Simulation summary

Within OFR2, Sc3Cu2 in P-3m1 is found to have an electronic DOS in a window of about ±0.4 eV centered on the Fermi energy of 0.953 states/eV per atom.
Within HISS, AgCuCoSn in Pmmm is found to have an average volume per atom of 14.8 Å^3/atom.